Calculated properties

r²SCAN+rVV10 gives CuLaBaSeS2 (Cmcm) an average volume per atom of 26.2 Å^3/atom.
r²SCAN+U+rVV10 predicts that Co2CaTlBr8 (P-1) has a me* (DOS) of 3.1 m₀, a Nc at 300 K of 1.4e+20 cm^-3, a ΔE to next CB (same spin) of 2.50 eV, an effective hole mass of 5.9 m₀, a m*_DOS,h of 7.1 m₀ and an effective density of states in the valence band at 300 K of 4.7e+20 cm^-3.